Relaxed structures from a DFT study of Zr at the Σ9 (114)[1-10] symmetric tilt grain boundary in fcc Cu

They can include metastable forms and reference structures, such as a clean host or a free molecule. Learned potentials proposed many of the starting structures, and made any amorphous part.

A periodic cell (Cu215Zr), relaxed in r2SCAN with the first 32 atoms held:
216
Lattice="10.1135 0 0 5.0567 10.727 0 0 0 22.9923" pbc="T T T"
Cu 5.689 7.987 0.037
Cu 8.217 7.987 0.037
Cu 10.745 7.987 0.037
Cu 13.273 7.987 0.037
Cu 3.16 4.641 0.603
Cu 5.689 4.641 0.603
Cu 8.217 4.641 0.603
Cu 10.745 4.641 0.603
Cu 0.632 0.581 1.017
Cu 3.16 0.581 1.017
Cu 5.689 0.581 1.017
Cu 8.217 0.581 1.017
Cu 4.425 6.601 1.585
Cu 6.953 6.601 1.585
Cu 9.481 6.601 1.585
Cu 12.009 6.601 1.585
Cu 0.632 1.237 21.408
Cu 3.16 1.237 21.408
Cu 5.689 1.237 21.408
Cu 8.217 1.237 21.408
Cu 4.425 5.945 21.976
Cu 6.953 5.945 21.976
Cu 9.481 5.945 21.976
Cu 12.009 5.945 21.976
Cu 6.953 10.004 22.389
Cu 9.481 10.004 22.389
Cu 12.009 10.004 22.389
Cu 14.538 10.004 22.389
Cu 1.896 2.623 22.955
Cu 4.425 2.623 22.955
Cu 6.953 2.623 22.955
Cu 9.481 2.623 22.955
Cu 4.423 9.212 2.007
Cu 6.953 9.212 2.006
Cu 9.484 9.212 2.008
Cu 12.01 9.211 2.01
Cu 3.164 2.745 2.14
Cu 5.692 2.746 2.144
Cu 8.217 2.745 2.143
Cu 10.746 2.745 2.139
Cu 3.165 5.031 3.016
Cu 5.697 5.029 3.014
Cu 8.209 5.029 3.013
Cu 10.742 5.031 3.016
Cu 1.897 0.84 3.155
Cu 4.429 0.838 3.159
Cu 6.954 0.839 3.16
Cu 9.48 0.839 3.159
Cu 5.69 7.466 3.562
Cu 8.215 7.466 3.563
Cu 10.746 7.465 3.569
Cu 13.273 7.465 3.569
Cu 1.897 3.267 4.208
Cu 4.432 3.262 4.218
Cu 6.955 3.264 4.229
Cu 9.477 3.262 4.218
Cu 5.693 9.761 4.285
Cu 8.218 9.761 4.284
Cu 10.749 9.761 4.295
Cu 13.276 9.762 4.296
Cu 4.441 5.723 5.013
Cu 6.956 5.723 5.036
Cu 9.47 5.722 5.013
Cu 12.012 5.723 5.02
Cu 3.16 1.42 5.236
Cu 10.752 1.419 5.238
Cu 5.693 1.418 5.253
Cu 8.22 1.417 5.253
Cu 4.439 8.041 5.716
Cu 6.957 8.032 5.721
Cu 9.475 8.042 5.714
Cu 12.014 8.042 5.729
Cu 3.167 3.941 6.233
Cu 10.748 3.94 6.234
Cu 5.688 3.958 6.263
Cu 8.227 3.958 6.263
Cu 6.958 10.342 6.422
Cu 9.474 10.367 6.416
Cu 12.014 10.367 6.431
Cu 14.554 10.366 6.417
Cu 3.185 6.306 7.129
Cu 10.73 6.305 7.127
Cu 5.701 6.314 7.179
Cu 8.216 6.314 7.179
Cu 1.902 2.066 7.266
Cu 4.424 2.106 7.279
Cu 6.958 2.115 7.283
Cu 9.492 2.106 7.28
Cu 10.727 8.647 7.846
Cu 13.305 8.649 7.848
Cu 5.707 8.609 7.882
Cu 8.213 8.609 7.881
Cu 12.016 4.423 8.319
Cu 0.636 0.295 8.449
Cu 3.168 0.295 8.449
Cu 5.686 0.333 8.448
Cu 8.229 0.334 8.449
Cu 4.407 4.533 8.374
Cu 6.96 4.523 8.363
Cu 9.511 4.532 8.376
Cu 3.167 2.555 9.373
Cu 5.69 2.603 9.372
Cu 8.224 2.603 9.372
Cu 10.749 2.554 9.372
Cu 4.541 6.869 9.487
Cu 6.957 6.865 9.513
Cu 9.373 6.872 9.486
Zr 12.012 6.857 9.53
Cu 6.96 9.448 9.88
Cu 9.507 9.437 9.878
Cu 14.526 9.439 9.88
Cu 12.016 9.546 9.899
Cu 5.703 4.743 10.522
Cu 8.222 4.742 10.523
Cu 3.179 4.649 10.571
Cu 10.748 4.646 10.573
Cu 0.636 0.648 10.874
Cu 3.169 0.647 10.874
Cu 5.683 0.688 10.888
Cu 8.234 0.688 10.889
Cu 5.696 8.168 11.506
Cu 8.225 8.168 11.505
Cu 1.903 2.633 11.592
Cu 4.431 2.656 11.591
Cu 6.959 2.69 11.566
Cu 9.487 2.655 11.591
Cu 10.755 8.238 11.582
Cu 13.279 8.236 11.58
Cu 4.404 6.138 12.063
Cu 6.962 6.126 12.094
Cu 9.521 6.138 12.061
Cu 12.019 6.103 12.171
Cu 6.958 10.181 12.563
Cu 9.477 10.21 12.586
Cu 12.015 10.228 12.585
Cu 14.552 10.209 12.585
Cu 3.163 4.119 13.095
Cu 5.688 4.149 13.062
Cu 8.229 4.147 13.063
Cu 10.755 4.117 13.095
Cu 3.162 1.528 13.573
Cu 5.695 1.541 13.566
Cu 8.221 1.541 13.565
Cu 10.754 1.527 13.572
Cu 4.449 8.001 13.685
Cu 6.96 7.996 13.669
Cu 9.471 8 13.685
Cu 12.017 8.003 13.704
Cu 4.428 5.704 14.511
Cu 6.959 5.702 14.514
Cu 9.49 5.704 14.51
Cu 12.015 5.693 14.568
Cu 5.701 9.902 14.701
Cu 8.216 9.901 14.701
Cu 10.747 9.903 14.698
Cu 13.282 9.904 14.698
Cu 1.902 3.274 15.101
Cu 4.434 3.278 15.087
Cu 6.958 3.28 15.074
Cu 9.482 3.277 15.086
Cu 5.699 7.464 15.745
Cu 8.218 7.464 15.745
Cu 10.744 7.465 15.749
Cu 13.286 7.465 15.749
Cu 1.9 0.978 15.835
Cu 4.427 0.981 15.83
Cu 6.957 0.983 15.83
Cu 9.486 0.981 15.83
Cu 5.696 5.005 16.541
Cu 8.219 5.004 16.541
Cu 3.175 4.998 16.558
Cu 10.74 4.998 16.558
Cu 4.429 9.322 16.77
Cu 6.956 9.319 16.774
Cu 9.482 9.322 16.77
Cu 12.012 9.321 16.768
Cu 3.165 2.69 17.262
Cu 5.692 2.696 17.256
Cu 8.219 2.696 17.255
Cu 10.747 2.69 17.262
Cu 4.431 6.773 17.763
Cu 6.956 6.771 17.765
Cu 9.481 6.772 17.763
Cu 12.012 6.769 17.76
Cu 0.634 0.377 17.965
Cu 3.161 0.377 17.966
Cu 5.689 0.379 17.96
Cu 8.218 0.379 17.959
Cu 4.43 4.402 18.698
Cu 6.955 4.403 18.692
Cu 9.48 4.402 18.698
Cu 12.012 4.4 18.695
Cu 5.688 8.624 18.784
Cu 8.217 8.624 18.785
Cu 10.745 8.623 18.781
Cu 13.273 8.623 18.78
Cu 1.896 2.109 19.427
Cu 4.425 2.107 19.423
Cu 6.953 2.109 19.421
Cu 9.481 2.107 19.423
Cu 3.16 6.199 19.842
Cu 5.689 6.198 19.844
Cu 8.218 6.197 19.845
Cu 10.746 6.198 19.842
Cu 6.952 10.398 19.973
Cu 9.482 10.398 19.971
Cu 12.009 10.4 19.968
Cu 14.535 10.398 19.97
Cu 4.421 8.109 20.853
Cu 6.952 8.11 20.854
Cu 9.481 8.109 20.853
Cu 12.008 8.111 20.852
Cu 3.162 3.849 20.984
Cu 5.691 3.847 20.984
Cu 8.218 3.846 20.985
Cu 10.746 3.849 20.984

A periodic cell (Cu215Zr), relaxed in r2SCAN with the first 32 atoms held:
216
Lattice="10.1135 0 0 5.0567 10.727 0 0 0 22.9923" pbc="T T T"
Cu 5.689 7.987 0.037
Cu 8.217 7.987 0.037
Cu 10.745 7.987 0.037
Cu 13.273 7.987 0.037
Cu 3.16 4.641 0.603
Cu 5.689 4.641 0.603
Cu 8.217 4.641 0.603
Cu 10.745 4.641 0.603
Cu 0.632 0.581 1.017
Cu 3.16 0.581 1.017
Cu 5.689 0.581 1.017
Cu 8.217 0.581 1.017
Cu 4.425 6.601 1.585
Cu 6.953 6.601 1.585
Cu 9.481 6.601 1.585
Cu 12.009 6.601 1.585
Cu 0.632 1.237 21.408
Cu 3.16 1.237 21.408
Cu 5.689 1.237 21.408
Cu 8.217 1.237 21.408
Cu 4.425 5.945 21.976
Cu 6.953 5.945 21.976
Cu 9.481 5.945 21.976
Cu 12.009 5.945 21.976
Cu 6.953 10.004 22.389
Cu 9.481 10.004 22.389
Cu 12.009 10.004 22.389
Cu 14.538 10.004 22.389
Cu 1.896 2.623 22.955
Cu 4.425 2.623 22.955
Cu 6.953 2.623 22.955
Cu 9.481 2.623 22.955
Cu 4.426 9.216 2.006
Cu 6.951 9.217 2.006
Cu 9.482 9.217 2.014
Cu 12.008 9.217 2.014
Cu 3.169 2.748 2.142
Cu 8.213 2.748 2.142
Cu 10.748 2.746 2.136
Cu 5.691 2.75 2.146
Cu 3.172 5.035 3.02
Cu 5.691 5.039 3.029
Cu 8.21 5.035 3.021
Cu 10.747 5.037 3.007
Cu 1.897 0.843 3.155
Cu 4.428 0.842 3.164
Cu 6.952 0.843 3.164
Cu 9.483 0.843 3.155
Cu 8.2 7.472 3.547
Cu 13.291 7.472 3.546
Cu 5.689 7.471 3.578
Cu 10.745 7.473 3.557
Cu 1.898 3.27 4.201
Cu 4.43 3.274 4.23
Cu 6.953 3.274 4.231
Cu 9.484 3.269 4.202
Cu 5.691 9.765 4.297
Cu 8.209 9.771 4.291
Cu 10.748 9.767 4.315
Cu 13.286 9.771 4.292
Cu 9.481 5.713 5.012
Cu 12.021 5.715 5.012
Cu 4.426 5.745 5.051
Cu 6.961 5.747 5.052
Cu 3.151 1.436 5.238
Cu 8.233 1.435 5.238
Cu 10.749 1.41 5.243
Cu 5.692 1.428 5.254
Cu 9.445 8.034 5.678
Cu 12.052 8.035 5.678
Cu 4.44 8.057 5.747
Cu 6.945 8.058 5.746
Cu 10.751 3.872 6.221
Cu 3.158 3.96 6.252
Cu 5.694 3.976 6.258
Cu 8.229 3.96 6.253
Cu 9.461 10.389 6.43
Cu 12.038 10.39 6.431
Cu 6.948 10.371 6.453
Cu 14.55 10.371 6.453
Cu 10.754 6.16 7.092
Cu 3.133 6.349 7.205
Cu 5.696 6.341 7.196
Cu 8.258 6.348 7.206
Cu 1.908 2.082 7.293
Cu 4.429 2.119 7.28
Cu 6.959 2.119 7.281
Cu 9.48 2.082 7.293
Cu 5.694 8.626 7.942
Cu 8.119 8.636 7.947
Cu 13.382 8.635 7.95
Zr 10.75 8.543 7.984
Cu 4.424 4.545 8.344
Cu 6.966 4.544 8.344
Cu 9.487 4.492 8.355
Cu 12.019 4.493 8.356
Cu 0.637 0.313 8.494
Cu 3.18 0.319 8.492
Cu 8.209 0.319 8.494
Cu 5.693 0.401 8.523
Cu 3.174 2.606 9.369
Cu 8.214 2.607 9.368
Cu 10.75 2.59 9.369
Cu 5.693 2.668 9.382
Cu 4.445 6.874 9.505
Cu 6.945 6.872 9.505
Cu 9.437 6.777 9.579
Cu 12.069 6.779 9.58
Cu 6.948 9.495 9.964
Cu 9.439 9.548 10.035
Cu 12.067 9.548 10.035
Cu 14.559 9.494 9.965
Cu 3.189 4.744 10.521
Cu 8.205 4.745 10.521
Cu 5.696 4.813 10.497
Cu 10.754 4.752 10.508
Cu 0.637 0.727 10.931
Cu 3.144 0.752 10.943
Cu 5.695 0.75 10.938
Cu 8.244 0.754 10.943
Cu 10.752 8.069 11.447
Cu 5.697 8.079 11.496
Cu 8.217 8.075 11.493
Cu 13.288 8.075 11.493
Cu 4.433 2.745 11.568
Cu 6.954 2.747 11.567
Cu 1.897 2.755 11.556
Cu 9.492 2.757 11.555
Cu 4.427 6.068 12.136
Cu 6.965 6.068 12.135
Cu 9.49 6.058 12.135
Cu 12.016 6.059 12.136
Cu 6.962 10.129 12.534
Cu 14.537 10.128 12.534
Cu 9.485 10.152 12.556
Cu 12.014 10.152 12.555
Cu 3.165 4.113 13.122
Cu 5.694 4.123 13.115
Cu 8.223 4.113 13.121
Cu 10.751 4.115 13.124
Cu 3.163 1.515 13.537
Cu 5.694 1.512 13.541
Cu 8.225 1.514 13.536
Cu 10.751 1.509 13.527
Cu 4.431 7.971 13.67
Cu 6.962 7.97 13.67
Cu 9.496 7.974 13.657
Cu 12.011 7.974 13.656
Cu 4.431 5.687 14.555
Cu 6.958 5.686 14.555
Cu 9.487 5.691 14.553
Cu 12.015 5.691 14.553
Cu 5.694 9.888 14.67
Cu 8.222 9.884 14.681
Cu 10.75 9.883 14.684
Cu 13.279 9.884 14.681
Cu 1.901 3.255 15.104
Cu 4.433 3.253 15.102
Cu 6.957 3.254 15.102
Cu 9.488 3.255 15.104
Cu 5.695 7.462 15.743
Cu 8.225 7.465 15.741
Cu 10.751 7.465 15.741
Cu 13.278 7.466 15.74
Cu 1.9 0.961 15.818
Cu 4.428 0.96 15.821
Cu 6.957 0.961 15.819
Cu 9.486 0.961 15.817
Cu 3.165 4.988 16.562
Cu 5.694 4.987 16.566
Cu 8.223 4.988 16.562
Cu 10.75 4.99 16.564
Cu 4.429 9.318 16.76
Cu 6.955 9.317 16.761
Cu 9.484 9.316 16.764
Cu 12.012 9.317 16.763
Cu 3.164 2.678 17.263
Cu 5.692 2.677 17.263
Cu 8.22 2.678 17.262
Cu 10.749 2.677 17.261
Cu 4.426 6.768 17.757
Cu 6.958 6.768 17.758
Cu 9.484 6.768 17.759
Cu 12.013 6.768 17.759
Cu 0.632 0.368 17.959
Cu 3.161 0.368 17.961
Cu 5.689 0.369 17.961
Cu 8.218 0.368 17.96
Cu 4.426 4.394 18.702
Cu 6.956 4.394 18.703
Cu 9.484 4.394 18.702
Cu 12.012 4.394 18.701
Cu 5.688 8.62 18.777
Cu 8.216 8.621 18.779
Cu 10.745 8.621 18.779
Cu 13.274 8.621 18.778
Cu 1.896 2.102 19.425
Cu 4.425 2.102 19.426
Cu 6.953 2.101 19.425
Cu 9.481 2.101 19.424
Cu 3.16 6.195 19.842
Cu 5.69 6.197 19.838
Cu 8.219 6.195 19.842
Cu 10.746 6.198 19.841
Cu 6.951 10.395 19.971
Cu 9.48 10.396 19.971
Cu 12.009 10.395 19.971
Cu 14.537 10.395 19.971
Cu 4.424 8.108 20.851
Cu 6.952 8.108 20.851
Cu 9.481 8.109 20.851
Cu 12.009 8.109 20.852
Cu 3.162 3.847 20.988
Cu 5.69 3.847 20.986
Cu 8.218 3.846 20.987
Cu 10.747 3.848 20.984

A periodic cell (Cu215Zr), relaxed in r2SCAN with the first 32 atoms held:
216
Lattice="10.1135 0 0 5.0567 10.727 0 0 0 22.9923" pbc="T T T"
Cu 5.689 7.987 0.037
Cu 8.217 7.987 0.037
Cu 10.745 7.987 0.037
Cu 13.273 7.987 0.037
Cu 3.16 4.641 0.603
Cu 5.689 4.641 0.603
Cu 8.217 4.641 0.603
Cu 10.745 4.641 0.603
Cu 0.632 0.581 1.017
Cu 3.16 0.581 1.017
Cu 5.689 0.581 1.017
Cu 8.217 0.581 1.017
Cu 4.425 6.601 1.585
Cu 6.953 6.601 1.585
Cu 9.481 6.601 1.585
Cu 12.009 6.601 1.585
Cu 0.632 1.237 21.408
Cu 3.16 1.237 21.408
Cu 5.689 1.237 21.408
Cu 8.217 1.237 21.408
Cu 4.425 5.945 21.976
Cu 6.953 5.945 21.976
Cu 9.481 5.945 21.976
Cu 12.009 5.945 21.976
Cu 6.953 10.004 22.389
Cu 9.481 10.004 22.389
Cu 12.009 10.004 22.389
Cu 14.538 10.004 22.389
Cu 1.896 2.623 22.955
Cu 4.425 2.623 22.955
Cu 6.953 2.623 22.955
Cu 9.481 2.623 22.955
Cu 4.425 9.211 2.008
Cu 6.955 9.211 2.007
Cu 9.482 9.212 2.009
Cu 12.011 9.211 2.009
Cu 3.161 2.746 2.137
Cu 5.691 2.744 2.128
Cu 8.221 2.746 2.138
Cu 10.747 2.747 2.138
Cu 3.159 5.036 3.022
Cu 5.69 5.035 3.018
Cu 8.221 5.036 3.022
Cu 10.746 5.037 3.025
Cu 1.899 0.836 3.153
Cu 4.428 0.84 3.156
Cu 6.953 0.839 3.155
Cu 9.482 0.835 3.152
Cu 5.689 7.469 3.566
Cu 8.22 7.47 3.569
Cu 10.746 7.469 3.572
Cu 13.271 7.47 3.568
Cu 1.899 3.261 4.206
Cu 4.434 3.257 4.195
Cu 6.947 3.256 4.195
Cu 9.482 3.261 4.206
Cu 5.692 9.763 4.289
Cu 8.224 9.764 4.294
Cu 10.749 9.765 4.295
Cu 13.273 9.764 4.294
Cu 4.428 5.74 5.026
Cu 6.956 5.739 5.026
Cu 9.487 5.737 5.044
Cu 12.01 5.738 5.044
Cu 3.17 1.415 5.238
Cu 5.693 1.418 5.25
Cu 8.215 1.416 5.239
Cu 10.749 1.417 5.231
Cu 9.489 8.049 5.736
Cu 12.011 8.049 5.737
Cu 4.43 8.051 5.726
Cu 6.956 8.05 5.725
Cu 3.185 3.945 6.196
Cu 8.203 3.943 6.196
Cu 10.75 3.945 6.218
Cu 5.693 3.951 6.222
Cu 6.96 10.365 6.422
Cu 9.489 10.367 6.44
Cu 12.013 10.367 6.441
Cu 14.542 10.364 6.423
Cu 3.181 6.336 7.166
Cu 5.695 6.319 7.16
Cu 8.209 6.336 7.166
Cu 10.751 6.327 7.211
Cu 1.909 2.095 7.255
Cu 4.428 2.115 7.282
Cu 6.962 2.115 7.283
Cu 9.482 2.094 7.255
Cu 5.697 8.601 7.887
Cu 10.754 8.645 7.892
Cu 8.213 8.651 7.874
Cu 13.293 8.651 7.874
Cu 4.443 4.521 8.315
Cu 6.948 4.521 8.315
Cu 9.446 4.497 8.259
Cu 12.059 4.498 8.261
Cu 0.638 0.281 8.424
Cu 3.169 0.339 8.461
Cu 5.696 0.338 8.464
Cu 8.221 0.34 8.463
Cu 10.752 2.532 9.325
Cu 3.141 2.633 9.385
Cu 5.695 2.609 9.362
Cu 8.249 2.633 9.386
Cu 9.426 6.962 9.409
Cu 12.08 6.962 9.409
Cu 4.457 6.892 9.472
Cu 6.937 6.892 9.47
Cu 6.969 9.47 9.879
Cu 9.5 9.483 9.905
Cu 12.005 9.483 9.906
Cu 14.536 9.47 9.879
Cu 3.256 4.82 10.477
Cu 5.696 4.758 10.482
Cu 8.135 4.822 10.475
Zr 10.751 4.845 10.538
Cu 0.637 0.658 10.859
Cu 3.182 0.687 10.879
Cu 5.694 0.711 10.888
Cu 8.207 0.686 10.881
Cu 10.753 8.006 11.436
Cu 8.218 8.14 11.476
Cu 13.287 8.138 11.475
Cu 5.695 8.17 11.486
Cu 1.897 2.625 11.614
Cu 9.494 2.623 11.614
Cu 4.428 2.712 11.551
Cu 6.961 2.711 11.552
Cu 4.482 6.116 12.102
Cu 6.91 6.117 12.101
Cu 9.345 6.136 12.248
Cu 12.158 6.134 12.247
Cu 12.004 10.148 12.522
Cu 6.964 10.177 12.539
Cu 9.495 10.15 12.522
Cu 14.536 10.175 12.54
Cu 3.158 4.111 13.084
Cu 5.695 4.125 13.082
Cu 8.232 4.111 13.082
Cu 10.752 4.11 13.17
Cu 5.694 1.534 13.529
Cu 3.182 1.509 13.558
Cu 8.206 1.506 13.557
Cu 10.749 1.505 13.584
Cu 4.421 7.994 13.659
Cu 6.972 7.995 13.658
Cu 9.506 8.027 13.693
Cu 12 8.025 13.694
Cu 4.423 5.697 14.523
Cu 6.968 5.697 14.522
Cu 9.493 5.694 14.594
Cu 12.01 5.694 14.595
Cu 5.693 9.891 14.676
Cu 8.222 9.909 14.679
Cu 10.751 9.938 14.678
Cu 13.279 9.907 14.679
Cu 1.916 3.256 15.122
Cu 4.433 3.273 15.083
Cu 6.958 3.273 15.083
Cu 9.472 3.256 15.122
Cu 5.695 7.468 15.728
Cu 8.22 7.472 15.74
Cu 13.282 7.471 15.741
Cu 1.899 0.963 15.835
Cu 4.426 0.985 15.831
Cu 6.957 0.985 15.831
Cu 9.485 0.963 15.835
Cu 10.75 7.483 15.764
Cu 5.694 5.005 16.543
Cu 3.178 4.992 16.566
Cu 8.209 4.993 16.566
Cu 10.75 4.981 16.584
Cu 4.428 9.318 16.76
Cu 6.955 9.319 16.76
Cu 9.481 9.336 16.759
Cu 12.014 9.334 16.76
Cu 3.168 2.685 17.271
Cu 5.691 2.698 17.257
Cu 8.215 2.685 17.272
Cu 10.748 2.674 17.273
Cu 4.43 6.776 17.756
Cu 6.952 6.776 17.757
Cu 9.48 6.768 17.761
Cu 12.016 6.768 17.761
Cu 0.632 0.364 17.967
Cu 3.159 0.376 17.967
Cu 5.69 0.383 17.964
Cu 8.219 0.375 17.966
Cu 4.429 4.403 18.7
Cu 6.952 4.403 18.7
Cu 9.48 4.395 18.71
Cu 12.015 4.395 18.709
Cu 5.689 8.624 18.782
Cu 8.218 8.626 18.776
Cu 10.745 8.625 18.771
Cu 13.272 8.626 18.776
Cu 1.896 2.103 19.429
Cu 4.427 2.109 19.429
Cu 6.951 2.109 19.428
Cu 9.482 2.103 19.428
Cu 3.162 6.2 19.842
Cu 5.689 6.202 19.841
Cu 8.216 6.2 19.842
Cu 10.745 6.197 19.841
Cu 6.953 10.395 19.974
Cu 9.48 10.398 19.971
Cu 12.007 10.397 19.971
Cu 14.535 10.395 19.974
Cu 9.481 8.11 20.849
Cu 12.007 8.11 20.849
Cu 4.422 8.109 20.852
Cu 6.953 8.109 20.852
Cu 3.162 3.849 20.986
Cu 8.218 3.848 20.986
Cu 10.746 3.849 20.991
Cu 5.69 3.851 20.988

A periodic cell (Cu215Zr), relaxed in r2SCAN with the first 32 atoms held:
216
Lattice="10.1135 0 0 5.0567 10.727 0 0 0 22.9923" pbc="T T T"
Cu 5.689 7.987 0.037
Cu 8.217 7.987 0.037
Cu 10.745 7.987 0.037
Cu 13.273 7.987 0.037
Cu 3.16 4.641 0.603
Cu 5.689 4.641 0.603
Cu 8.217 4.641 0.603
Cu 10.745 4.641 0.603
Cu 0.632 0.581 1.017
Cu 3.16 0.581 1.017
Cu 5.689 0.581 1.017
Cu 8.217 0.581 1.017
Cu 4.425 6.601 1.585
Cu 6.953 6.601 1.585
Cu 9.481 6.601 1.585
Cu 12.009 6.601 1.585
Cu 0.632 1.237 21.408
Cu 3.16 1.237 21.408
Cu 5.689 1.237 21.408
Cu 8.217 1.237 21.408
Cu 4.425 5.945 21.976
Cu 6.953 5.945 21.976
Cu 9.481 5.945 21.976
Cu 12.009 5.945 21.976
Cu 6.953 10.004 22.389
Cu 9.481 10.004 22.389
Cu 12.009 10.004 22.389
Cu 14.538 10.004 22.389
Cu 1.896 2.623 22.955
Cu 4.425 2.623 22.955
Cu 6.953 2.623 22.955
Cu 9.481 2.623 22.955
Cu 4.425 9.215 2.005
Cu 6.953 9.215 2.004
Cu 9.484 9.217 2.003
Cu 12.008 9.217 2.004
Cu 5.691 2.749 2.135
Cu 8.222 2.75 2.139
Cu 3.159 2.75 2.138
Cu 10.748 2.751 2.143
Cu 3.158 5.039 3.021
Cu 5.691 5.037 3.014
Cu 8.224 5.039 3.021
Cu 10.747 5.043 3.028
Cu 4.428 0.846 3.15
Cu 1.899 0.842 3.15
Cu 6.952 0.846 3.15
Cu 9.481 0.842 3.151
Cu 5.689 7.471 3.561
Cu 8.218 7.48 3.563
Cu 10.746 7.487 3.564
Cu 13.274 7.48 3.562
Cu 1.895 3.269 4.216
Cu 4.427 3.27 4.201
Cu 6.955 3.27 4.202
Cu 9.486 3.269 4.216
Cu 5.691 9.767 4.282
Cu 8.23 9.773 4.284
Cu 10.747 9.784 4.302
Cu 13.265 9.774 4.285
Cu 4.43 5.745 5.02
Cu 6.955 5.746 5.019
Cu 9.484 5.761 5.032
Cu 12.015 5.76 5.032
Cu 3.173 1.426 5.23
Cu 5.692 1.43 5.238
Cu 8.211 1.426 5.231
Cu 10.749 1.409 5.231
Cu 4.431 8.062 5.716
Cu 6.954 8.061 5.716
Cu 9.488 8.082 5.728
Cu 12.011 8.082 5.727
Cu 3.172 3.97 6.218
Cu 5.694 3.958 6.213
Cu 8.215 3.971 6.218
Cu 10.75 3.98 6.232
Cu 6.984 10.365 6.405
Cu 14.516 10.366 6.406
Cu 9.491 10.395 6.461
Cu 12.01 10.394 6.461
Cu 3.187 6.372 7.147
Cu 8.202 6.375 7.148
Cu 1.915 2.118 7.237
Cu 9.476 2.119 7.237
Cu 5.694 6.344 7.151
Cu 10.752 6.386 7.157
Cu 4.431 2.113 7.271
Cu 6.96 2.113 7.272
Cu 5.697 8.64 7.878
Cu 8.241 8.663 7.884
Cu 10.752 8.68 7.91
Cu 13.265 8.662 7.883
Cu 4.439 4.535 8.287
Cu 6.954 4.535 8.288
Cu 9.461 4.609 8.271
Cu 12.044 4.608 8.271
Cu 0.639 0.326 8.354
Cu 3.148 0.355 8.502
Cu 5.696 0.36 8.503
Cu 8.245 0.355 8.503
Cu 10.753 2.774 9.218
Cu 5.696 2.647 9.344
Cu 3.146 2.656 9.342
Cu 8.246 2.655 9.344
Cu 4.442 6.9 9.418
Cu 6.952 6.901 9.419
Cu 9.479 6.956 9.421
Cu 12.028 6.955 9.42
Cu 6.997 9.433 9.885
Cu 14.51 9.432 9.884
Cu 9.499 9.51 9.946
Cu 12.009 9.508 9.945
Cu 3.187 4.907 10.392
Cu 5.698 4.85 10.42
Cu 8.208 4.907 10.392
Cu 10.753 4.944 10.372
Zr 0.638 0.817 10.893
Cu 5.695 0.786 10.936
Cu 3.262 0.786 10.957
Cu 8.128 0.784 10.958
Cu 8.232 8.025 11.447
Cu 10.754 8.016 11.442
Cu 13.275 8.024 11.445
Cu 4.438 2.86 11.504
Cu 6.956 2.858 11.505
Cu 1.93 3.013 11.462
Cu 9.463 3.012 11.464
Cu 5.697 8.067 11.456
Cu 4.442 6.025 12.134
Cu 6.955 6.025 12.133
Cu 9.485 6.01 12.143
Cu 12.024 6.01 12.143
Cu 7.034 10.053 12.537
Cu 9.515 10.095 12.512
Cu 11.985 10.094 12.512
Cu 14.467 10.05 12.535
Cu 5.696 4.098 13.148
Cu 3.185 4.106 13.175
Cu 8.208 4.106 13.175
Cu 10.754 4.087 13.18
Cu 3.143 1.51 13.478
Cu 5.696 1.508 13.502
Cu 8.248 1.51 13.479
Cu 10.752 1.523 13.604
Cu 9.489 7.948 13.642
Cu 12.02 7.947 13.643
Cu 4.432 7.923 13.658
Cu 6.962 7.924 13.657
Cu 4.44 5.674 14.577
Cu 6.953 5.674 14.576
Cu 9.49 5.681 14.572
Cu 12.017 5.681 14.573
Cu 5.694 9.873 14.642
Cu 8.239 9.87 14.677
Cu 10.752 9.872 14.666
Cu 13.265 9.87 14.676
Cu 1.912 3.244 15.141
Cu 4.437 3.232 15.12
Cu 6.956 3.233 15.12
Cu 9.481 3.244 15.141
Cu 5.695 7.465 15.742
Cu 8.225 7.463 15.736
Cu 10.752 7.465 15.734
Cu 13.279 7.462 15.738
Cu 1.906 0.943 15.829
Cu 4.431 0.948 15.812
Cu 6.956 0.948 15.812
Cu 9.482 0.942 15.829
Cu 3.17 4.982 16.577
Cu 5.695 4.979 16.582
Cu 8.22 4.984 16.577
Cu 10.751 4.981 16.578
Cu 4.429 9.314 16.752
Cu 6.956 9.314 16.751
Cu 9.489 9.312 16.765
Cu 12.01 9.311 16.764
Cu 3.169 2.667 17.273
Cu 5.693 2.669 17.274
Cu 8.216 2.669 17.273
Cu 10.749 2.666 17.273
Cu 4.428 6.767 17.759
Cu 6.956 6.768 17.759
Cu 9.484 6.767 17.755
Cu 12.013 6.767 17.755
Cu 0.634 0.357 17.963
Cu 3.165 0.36 17.964
Cu 5.691 0.362 17.96
Cu 8.216 0.361 17.964
Cu 4.427 4.391 18.712
Cu 6.956 4.391 18.711
Cu 9.483 4.391 18.709
Cu 12.013 4.391 18.709
Cu 5.69 8.622 18.776
Cu 8.216 8.619 18.776
Cu 10.747 8.617 18.783
Cu 13.276 8.619 18.776
Cu 1.896 2.096 19.426
Cu 4.425 2.097 19.43
Cu 6.953 2.097 19.43
Cu 9.482 2.096 19.426
Cu 3.16 6.196 19.841
Cu 5.689 6.195 19.84
Cu 8.218 6.197 19.841
Cu 10.746 6.197 19.839
Cu 6.955 10.392 19.973
Cu 9.483 10.391 19.973
Cu 12.01 10.391 19.973
Cu 14.538 10.393 19.973
Cu 4.425 8.107 20.851
Cu 6.951 8.107 20.851
Cu 9.479 8.107 20.853
Cu 12.011 8.107 20.853
Cu 3.161 3.845 20.988
Cu 5.69 3.846 20.988
Cu 8.218 3.845 20.989
Cu 10.746 3.846 20.987
